| compound | space group | case | theory | remark | result | experiment |
|---|---|---|---|---|---|---|
| wurtzite AlN | P6_3mc | Cd atom occupying an Al lattice site (CdAl), 1 out of 18 | DFT-PBEsol | - | total spin magnetic moment of the cell 0.999 μB; largest local magnetic moment (spin contribution) 0.117 μB | - |
| Mo3ZrTe8 | Pm | Bi atom occupying a Te lattice site (BiTe) (site 3 of 8), 1 out of 16 | r²SCAN+rVV10 | - | DOS within ~0.4 eV of E_F 0.469 states/eV per atom | - |
| Zr2TiHfO8 | P1 | - | DFT-PBE | - | formation energy per atom -3.33 eV atom⁻¹ | - |
| B20 RuGe | P2_13 | (0 0 1) surface, d_slab = 7.2 Å | DFT-PBEsol | - | work function 4.71 eV | - |
| AsSbCl3I3 | P3 | - | MACE-MPA-0+D3(BJ) (machine-learned potential) | - | average volume per atom 36.0 Å3/atom | - |
| ordered PbS0.5Se0.5 | Pmm2 | - | DFT-PBEsol | - | cell length a 4.249 angstrom; lattice constant b 6.004 angstrom; lattice parameter c 4.249 angstrom | - |
| TiTaC2 | P4/mmm | (110) surface, 8.8 Å film | DFT-PBE | - | specific surface energy 1.51 J m⁻² | - |
| CrZrCN | P3m1 | (11-20) surface, d_slab = 9.1 Å | DFT (LDA) | doubtful: it includes the strain energy of another functional's geometry | specific surface energy 1.34 J m⁻² | - |
| AlNi2As | Pmc2_1 | (0 1 0) surface, d_slab = 16.7 Å | MACE-MPA-0 (machine-learned potential) | - | specific surface energy 0.88 J m⁻² | - |
| ordered Sc0.5Ga0.5N | P3m1 | (11-20) surface, d_slab = 10.1 Å | DFT-PBEsol | - | valence band maximum below the vacuum level 4.40 eV | - |
| MoTe2 | - | Se atom occupying a Te lattice site (SeTe) in a sheet, 1 out of 24 | MACE-MPA-0 (machine-learned potential) | - | substitution energy E_sub -0.50 eV | - |
| ordered GaP0.2As0.8 | Cm | neutral As vacancy (VAs) (site 4 of 4), supercell size: 30 atoms, reference: pure elements | DFT-PBE | doubtful | formation energy E_f 2.84 eV | - |
| CSiO4 | C2221 | - | HSE06@PBE | - | calculated E_g 8.40 eV | - |
| Zn2MgS2Se | P3m1 | with +1.5% equibiaxial strain parallel to (0001) in the ordered crystal's frame | DFT-PBE | - | cell length a 4.040 angstrom; lattice parameter c 9.647 angstrom | - |
| HfSnS4 | C2/m | - | PBE+D3(BJ) | - | formation energy per atom -1.05 eV atom⁻¹ | - |
| Y2GaScN4 | Pm | - | DFT-PBEsol | - | harmonic mean of the directional hole effective masses 1.040 m₀; shear modulus (VRH average) 39.67 GPa; Young's modulus (Voigt–Reuss–Hill average) 107.5 GPa; highest Γ-point phonon frequency of the simulation cell 649.0 1/cm; ν (Hill average) 0.355; polycrystalline longitudinal sound velocity 6.047 km s⁻¹ | - |
| CdMg2ZnO4 | Amm2 | In substituting for Zn, 1 in 4 | DFT (LDA) | doubtful: it includes the strain energy of another functional's geometry | substitution energy E_sub 0.42 eV | - |
| ferroelectric LiNbO3 | R3c | - | DFT-PBE | doubtful: it includes the strain energy of another functional's geometry | formation energy per atom -2.55 eV atom⁻¹ | formation enthalpy = -1338 kJ/mol |
| Nb3B2 | P4/mbm | Ta substituting for Nb (6-fold site), 1 in 18 | DFT-r2SCAN | - | cell length a 6.203 angstrom; lattice parameter c 3.292 angstrom; mean dopant-site bond length (CN = 6) 2.463 angstrom; relative change in volume per atom -0.037 % | - |
| Al2InAs3 | P3m1 | Sn atom occupying an Al lattice site (SnAl) (site 1 of 2), in-plane biaxial strain of -1%, (0001) orientation (pseudocubic {111}), 1-in-8 substitution | DFT-PBE | - | calculated HOMO-LUMO gap 0.000 eV | - |
| ordered In0.8Al0.2As | R3m | (11-20) surface, d_slab = 8.5 Å | DFT-PBEsol | - | CBM depth below vacuum 4.02 eV | - |
| ordered SnS1.75Se0.25 | Pm | - | optB88-vdW | - | harmonic mean of the directional hole effective masses 0.735 m₀ | - |
| La2GaAlO6 | I4/m | (100) surface, 10.8 Å film | DFT-PBEsol | - | calculated minimum direct energy gap 3.379 eV | - |
| high-temperature clinoenstatite (MgSiO3) | C2/c | N atom occupying an O lattice site (NO) (3-fold site), x_N = 8.33% | HSE06@PBE | doubtful | calculated largest eigenvalue gap in the neighborhood of the Fermi level 2.975 eV | undoped MgSiO3 (enstatite, Pbca): band gap = 8.8 eV (300 K, normal-incidence specular reflectance) |